First-principles data

Nb2CuCS2 (P3m1), W incorporated on the Nb sublattice (3-fold site), substitution level 1/8 by r²SCAN → lattice parameter along the a axis 3.360 Å, unit-cell edge length c 8.971 Å, ⟨dNN⟩ (dopant site, 3-fold coordination) 2.152 Å, change in average atomic volume -0.478 %
Fr2ZnF4 (I4/mmm), O incorporated on the F sublattice (next to 1 Zn), substitution level 1/20 by r²SCAN → lattice parameter along the a axis 4.338 Å, unit-cell edge length c 14.91 Å, d_avg (doped site to nearest atom) 1.907 Å, change in average atomic volume 0.408 %
CuPS3 (P4_2/mnm), Si incorporated on the P sublattice, substitution level 1/8 by r²SCAN → lattice parameter along the a axis 5.292 Å, unit-cell edge length c 15.01 Å, ⟨dNN⟩ (dopant site, 4-fold coordination) 2.138 Å, change in average atomic volume -0.322 %
Ir2Co2NiAl5, thin (110)-oriented layer, ~8 Å slab cut parallel to the {101} planes of the tetragonal parent structure by PBEsol → lattice parameter along the a axis 6.596 Å, lattice parameter b 7.050 Å, average distance from each atom to its closest neighbor 2.422 Å, height difference Δz between the highest and lowest atoms 7.126 Å
Sr3Pd (Cmcm), Ba substituting for Sr (14-fold site), 1 in 18 by r²SCAN → lattice parameter along the a axis 4.292 Å, lattice parameter b 14.19 Å, unit-cell edge length c 10.50 Å, ⟨dNN⟩ (dopant site, 2-fold coordination) 3.122 Å, change in average atomic volume 0.990 %
AlSiSe (C2/m) by r2SCAN+rVV10 → lattice parameter along the a axis 6.582 Å, lattice parameter b 3.802 Å, unit-cell edge length c 11.43 Å, ρ 3.172 g/cm3, average distance from each atom to its closest neighbor 2.406 Å, avg. distance from Se to its 3 NNs 2.454 Å
Sr3SiO (Pnma), Ge incorporated on the Si sublattice, substitution level 1/8 by r²SCAN → lattice parameter along the a axis 7.145 Å, lattice parameter b 10.09 Å, unit-cell edge length c 7.123 Å, ⟨dNN⟩ (dopant site, 8-fold coordination) 3.377 Å, change in average atomic volume 0.050 %
CdZn2STe2 (P3m1), Cl incorporated on the S sublattice, substitution level 1/9 by r²SCAN → lattice parameter along the a axis 4.297 Å, unit-cell edge length c 10.43 Å, ⟨dNN⟩ (dopant site, 4-fold coordination) 2.746 Å, change in average atomic volume 1.185 %
Zr2PdCu3In2 (P-4m2), Sn incorporated on the In sublattice, substitution level 1/8 by r²SCAN → lattice parameter along the a axis 4.564 Å, unit-cell edge length c 6.421 Å, ⟨dNN⟩ (dopant site, 14-fold coordination) 2.980 Å, change in average atomic volume 0.088 %
Ba2LaTaO6 (R-3), Y incorporated on the Ba sublattice, x_Y = 25% by r²SCAN → lattice parameter along the a axis 6.122 Å, unit-cell edge length c 14.52 Å, ⟨dNN⟩ (dopant site, 3-fold coordination) 2.315 Å, change in average atomic volume -2.991 %
AgMnTiS4 (Imma), Pt incorporated on the Ag sublattice, substitution level 1/4 by PBEsol → lattice parameter along the a axis 7.024 Å, lattice parameter b 7.173 Å, unit-cell edge length c 9.922 Å, ⟨dNN⟩ (dopant site, 4-fold coordination) 2.300 Å, change in average atomic volume -2.213 %
Sr2FeAlO6 (P4/mmm) by r²SCAN → lattice parameter along the a axis 3.796 Å, unit-cell edge length c 7.604 Å
hexagonal CdTe, Ir incorporated on the Cd sublattice, substitution level 1/18 by r²SCAN → lattice parameter along the a axis 4.611 Å, unit-cell edge length c 7.567 Å, ⟨dNN⟩ (dopant site, 4-fold coordination) 2.643 Å, change in average atomic volume -1.274 %
Ti2Ni (Fd-3m) by PBEsol → lattice parameter along the a axis 11.14 Å [experiment: a = 11.29 Å (E9_3)]
Fe3Ni4Ga (I4/mmm) by PBEsol → lattice parameter along the a axis 3.528 Å, unit-cell edge length c 14.12 Å, ρ 8.921 g/cm3, average distance from each atom to its closest neighbor 2.468 Å, minimum distance between any two atoms 2.460 Å
ReSSe (I-4m2), Br incorporated on the S sublattice, substitution level 1/8 by r²SCAN → lattice parameter along the a axis 6.883 Å, unit-cell edge length c 9.740 Å, ⟨dNN⟩ (dopant site, 3-fold coordination) 2.542 Å, change in average atomic volume 1.009 %
SrTi4O8 (R-3m), Hf substituting for Ti (site 1 of 2), 1 in 8 by r²SCAN → lattice parameter along the a axis 5.965 Å, unit-cell edge length c 18.03 Å, ⟨dNN⟩ (dopant site, 6-fold coordination) 2.094 Å, change in average atomic volume 2.334 %
K2Na2ThO4 (C2/m), Rb incorporated on the K sublattice, substitution level 1/6 by r²SCAN → lattice parameter along the a axis 12.72 Å, lattice parameter b 3.732 Å, unit-cell edge length c 8.941 Å, ⟨dNN⟩ (dopant site, 5-fold coordination) 2.877 Å, change in average atomic volume 0.920 %
stannite Cu2ZnGeS4 (I-42m), Ag incorporated on the Ge sublattice, substitution level 1/4 by r²SCAN → lattice parameter along the a axis 5.314 Å, unit-cell edge length c 10.61 Å, ⟨dNN⟩ (dopant site, 4-fold coordination) 2.425 Å, change in average atomic volume 1.105 %
Hf2Co6B (P4/mmm) by r²SCAN → lattice parameter along the a axis 3.812 Å, unit-cell edge length c 7.297 Å
Li2SO4 (Cmcm) by r²SCAN → lattice parameter along the a axis 5.485 Å, lattice parameter b 8.122 Å, unit-cell edge length c 6.100 Å
2H-CuGaO2, Ti incorporated on the Ga sublattice, substitution level 1/8 by PBEsol → lattice parameter along the a axis 2.989 Å, unit-cell edge length c 11.45 Å, ⟨dNN⟩ (dopant site, 6-fold coordination) 2.016 Å, change in average atomic volume 1.178 %
MnPt4Ni5 (P4/m) by PBEsol → lattice parameter along the a axis 5.908 Å, unit-cell edge length c 3.603 Å
Ni3AuC (Pm-3m) by PBEsol → lattice parameter along the a axis 3.789 Å